{"compound": "gas-phase reaction MoF6 + SiH3NHSiH3 → Mo(N(SiH3)2)F5 + HF", "system": "second reactant: a molecular model of an imide bridge; surface modeled: silicon nitride", "method": "r²SCAN-D4//ωB97X-D3(BJ)", "remark": "not checked against measurements", "Δ‡H at 298 K (singlet PES, referenced to separated reactants) [kJ/mol]": 74.8}
{"compound": "the gas-phase reaction SiH2I2 → SiHI + HI", "method": "ωB97M-V//PBE0-D3(BJ)", "remark": "this method missed its lab check on main-group barriers; the saddle lies below the separated products", "activation enthalpy ΔH‡ at 298 K, one step [kJ/mol]": 238.7}
{"compound": "abstraction reaction SiHCl3 + H → SiCl3 + H2 in the gas phase", "method": "PW6B95-D3(BJ)//ωB97X-D3(BJ)", "remark": "the same calculation in ωB97M-V missed its lab check on activation energies", "enthalpic barrier at 298 K from infinitely separated reactants along the doublet reaction path [kJ/mol]": 4.5}
{"compound": "the gas-phase reaction Ga(iPr-amd) + H2O → Ga(OH) + HiPr-amd", "system": "iPr-amd: N,N'-diisopropylacetamidinato", "method": "PBE0-D3(BJ)", "remark": "not checked against measurements; the saddle lies below the separated products; the reactants first form a complex; the barrier from the reactants' complex may be much higher", "enthalpy of activation at 298 K (one step, relative to separated reactants) [kJ/mol]": -23.1, "Eyring activation entropy of one step at 298 K and 1 bar, with separated reactants as reference [J/(mol K)]": -178}
{"compound": "gas-phase reaction HCl + cyclo[OSiH2OSiH2] → HOSiH2OSiH2Cl", "system": "second reactant: a molecular model of a siloxane ring of two Si; surface modeled: silica", "method": "r²SCAN-D4//ωB97X-D3(BJ)", "remark": "not checked against measurements; part of the path wasn't followed, so the barrier may be higher", "Δ‡H at 298 K (singlet PES, referenced to separated reactants) [kJ/mol]": 24.8}
{"compound": "the gas-phase reaction Al(OiPr)3 → AlH(OiPr)2 + Me2CO", "method": "r²SCAN-D4//PBE0-D3(BJ)", "remark": "not checked against measurements; the saddle lies below the separated products", "ΔH‡_298K for a single step [kJ/mol]": 129.9}
{"compound": "gas-phase reaction B(NHtBu)3 → B(NH2)(NHtBu)2 + Me2C=CH2", "method": "PBE0-D3(BJ)", "remark": "not checked against measurements", "ΔH‡_298K for a single step [kJ/mol]": 275.5, "ΔS‡ (298 K, 1 bar), one step [J/(mol K)]": -8}
{"compound": "gas-phase reaction Ru(tmm)(CO)2 + Si(OH)(NH2)3 → RuH(OSi(NH2)3)(tmm)(CO)2", "system": "second reactant: a molecular model of a silanol on nitride; surface modeled: silicon nitride; tmm: trimethylenemethane", "method": "r²SCAN-D4//ωB97X-D3(BJ)", "remark": "not checked against measurements", "Δ‡H at 298 K (singlet PES, referenced to separated reactants) [kJ/mol]": 63.2}
{"compound": "gas-phase reaction SnCl3(NiPr2) → SnCl3(NHiPr) + propene", "method": "ωB97M(2)//PBE0-D3(BJ)", "remark": "not checked against measurements", "ΔH‡_298K for a single step [kJ/mol]": 281.2}
{"compound": "gas-phase oxidative addition Rh(hfac)(CO)2 + SiH4 → RhH(SiH3)(hfac)(CO)2", "system": "hfac: hexafluoroacetylacetonate", "method": "PBE0-D3(BJ)//ωB97X-D3(BJ)", "remark": "the same calculation in ωB97M-V missed its lab check on activation energies", "Δ‡H at 298 K (singlet PES, referenced to separated reactants) [kJ/mol]": 44.5}
{"compound": "gas-phase reaction Zr(NMe2)3(OEt) → Zr(NMe2)3(OH) + C2H4", "method": "CCSD(T)//PBE0-D3(BJ)", "remark": "not checked against measurements", "ΔH‡_298K for a single step [kJ/mol]": 278.5}
{"compound": "gas-phase reaction HfCl3(O2CH) → HfHCl3 + CO2", "method": "ωB97M(2)//PBE0-D3(BJ)", "remark": "not checked against measurements; the saddle lies below the separated products", "ΔH‡_298K for a single step [kJ/mol]": 176.9}
{"compound": "the gas-phase reaction Rh(Me-amd)(C2H4)2 + H2 → RhH(C2H4)2 + HMe-amd", "system": "Me-amd: N,N'-dimethylacetamidinato", "method": "ωB97M-V//PBE0-D3(BJ)", "remark": "not checked against measurements; the saddle lies below the separated products; oxidative addition wasn't searched", "enthalpy of activation at 298 K (one step, relative to separated reactants) [kJ/mol]": 70.8, "activation Gibbs energy ΔG‡ at 298 K and 1 bar for a single step, with separated reactants as the zero of energy [kJ/mol]": 113, "activation Gibbs energy ΔG‡ at 500 K and 1 bar for a single step, with separated reactants as the zero of energy [kJ/mol]": 141, "activation Gibbs energy ΔG‡ at 700 K and 1 bar for a single step, with separated reactants as the zero of energy [kJ/mol]": 170}
{"compound": "the gas-phase reaction BH2N(C(CH3)(NCH3))(CH3) → CH3NC(CH3)NCH2 + BH3", "method": "ωB97M-V//PBE0-D3(BJ)", "remark": "this method missed its lab check on main-group barriers; the saddle lies below the separated products", "activation enthalpy ΔH‡ at 298 K, one step [kJ/mol]": 144.1}
{"compound": "gas-phase reaction Pd(hfac)2 + H2 → PdH(hfac) + Hhfac", "system": "hfac: hexafluoroacetylacetonato", "method": "ωB97M(2)//ωB97M-V", "remark": "not checked against measurements; the saddle lies below the separated products; oxidative addition wasn't searched", "enthalpy of activation at 298 K (one step, relative to separated reactants) [kJ/mol]": 101.0}
{"compound": "gas-phase reaction NbEt5 + NH3 → NbEt4(NH2) + C2H6", "method": "PBE0-D3(BJ)", "remark": "not checked against measurements; the barrier from the reactants' complex may be much higher", "enthalpy of activation at 298 K (one step, relative to separated reactants) [kJ/mol]": 46.6, "Eyring activation entropy of one step at 298 K and 1 bar, with separated reactants as reference [J/(mol K)]": -157}
{"compound": "gas-phase reaction Si(OCH3)3(CH2CH2CH3) + B(OH)(OSiH3)2 → Si(OCH3)2(CH2CH2CH3)(OB(OSiH3)2) + CH3OH", "system": "second reactant: a molecular model of boron's hydroxyl; surface modeled: silica", "method": "PW6B95-D3(BJ)//ωB97X-D3(BJ)", "remark": "not checked against measurements", "Δ‡H at 298 K (singlet PES, referenced to separated reactants) [kJ/mol]": 82.2}
{"compound": "gas-phase reaction Hacac → CH3CCC(CH3)O + H2O", "system": "Hacac: acetylacetone (enol)", "method": "CCSD(T)//PBE0-D3(BJ)", "remark": "the same calculation in ωB97M-V missed its lab check on main-group barriers", "activation enthalpy ΔH‡ at 298 K, one step [kJ/mol]": 367.5}
{"compound": "the gas-phase reaction InEt3 + NH3 → InEt2(NH2) + C2H6", "method": "PBE0-D3(BJ)", "remark": "not checked against measurements; the barrier from the reactants' complex may be much higher", "enthalpy of activation at 298 K (one step, relative to separated reactants) [kJ/mol]": 52.2, "Eyring activation entropy of one step at 298 K and 1 bar, with separated reactants as reference [J/(mol K)]": -157}
{"compound": "gas-phase formation of Si(CH3)3(OCHO) and HCl from SiCl(CH3)3 and HCOOH by protonolysis", "method": "ωB97M-V//ωB97X-D3(BJ)", "remark": "this method missed its lab check on activation energies", "Δ‡H at 298 K (singlet PES, referenced to separated reactants) [kJ/mol]": 93.3}
{"compound": "the gas-phase silylation RuCl2(CO)3 + Si2H6 → Ru(SiH3)Cl(CO)3 + SiH3Cl", "method": "PW6B95-D3(BJ)//ωB97X-D3(BJ)", "remark": "not checked against measurements", "Δ‡H at 298 K (singlet PES, referenced to separated reactants) [kJ/mol]": -27.1}
{"compound": "gas-phase protolysis MoCp(CO)2(NO) + HCOOH → Mo(HCOO)(CO)2(NO) + CpH", "method": "r²SCAN-D4//ωB97X-D3(BJ)", "remark": "the same calculation in ωB97M-V missed its lab check on activation energies", "Δ‡H at 298 K (singlet PES, referenced to separated reactants) [kJ/mol]": 101.6}
{"compound": "the gas-phase silylation SiH3N(CH3)2 + SiHCl3 → CH3N(CH3)SiH2SiCl3 + H2", "method": "PW6B95-D3(BJ)//ωB97X-D3(BJ)", "remark": "not checked against measurements", "Δ‡H at 298 K (singlet PES, referenced to separated reactants) [kJ/mol]": 198.9}
{"compound": "gas-phase reaction Al(CH3O)I2 → AlHI2 + HCHO", "method": "CCSD(T)//PBE0-D3(BJ)", "remark": "the same calculation in ωB97M-V missed its lab check on main-group barriers; the saddle lies below the separated products", "activation enthalpy ΔH‡ at 298 K, one step [kJ/mol]": 186.7}